DFT results

r²SCAN run on CaPt2Al [No. 166] finished: ΔEf = -0.98 eV atom⁻¹
r²SCAN+rVV10 run on Mg2ZnP2 [No. 10] finished: ΔEf = -0.63 eV atom⁻¹
r²SCAN+rVV10 run on SrGeO3 [No. 221] finished: ΔEf = -2.53 eV atom⁻¹
r²SCAN run on Na2Au3Pb [No. 166] finished: ΔEf = -0.28 eV atom⁻¹
r²SCAN+rVV10 run on CdZnCl4 [No. 12] finished: ΔEf = -1.41 eV atom⁻¹
PBE run on VCrB [No. 63] finished: ΔEf = -0.54 eV atom⁻¹
LAK run on T12-Si finished: ΔEf = 0.06 eV atom⁻¹
r²SCAN run on ZnFe2TcO6 [No. 146] finished: ΔEf = -1.64 eV atom⁻¹
r²SCAN run on GdAu [No. 71] finished: ΔEf = -0.83 eV atom⁻¹
r²SCAN run on ZrMoSb4 [Cm] finished: ΔEf = -0.30 eV atom⁻¹
r²SCAN+rVV10 run on NbSiSe4Br4 [P-1] finished: ΔEf = -0.73 eV atom⁻¹
r²SCAN+rVV10 run on ZrTaTe [No. 129] finished: ΔEf = -0.56 eV atom⁻¹
r²SCAN run on K2MgCdBr6 [No. 14] finished: ΔEf = -1.64 eV atom⁻¹
r²SCAN+rVV10 run on CsScCl3 [P63/mmc] finished: ΔEf = -2.35 eV atom⁻¹
PBE run on ScPtIn [No. 62] finished: ΔEf = -0.87 eV atom⁻¹
PBE run on LaRh2Sn [Cmcm] finished: ΔEf = -0.61 eV atom⁻¹
r²SCAN run on K2Ta3Se9 [No. 38] finished: ΔEf = -0.95 eV atom⁻¹
r²SCAN+U+rVV10 run on W2HI2Br3 [No. 12] finished: ΔEf = -0.32 eV atom⁻¹
r²SCAN+U run on Li2Fe3TeO8 [No. 12] finished: ΔEf = -1.69 eV atom⁻¹
r²SCAN run on Ca4Gd3At17 [No. 8] finished: ΔEf = -1.42 eV atom⁻¹
r²SCAN+rVV10 run on Cs2ZnCo2Se4 [No. 134] finished: ΔEf = -0.83 eV atom⁻¹
r²SCAN+rVV10 run on Ac2HfN2Se2 [No. 139] finished: ΔEf = -2.13 eV atom⁻¹
r²SCAN+rVV10 run on Li3Mn2ZnAs3 [No. 156] finished: ΔEf = -0.63 eV atom⁻¹
PBE run on GaSCl [No. 31] finished: ΔEf = -0.91 eV atom⁻¹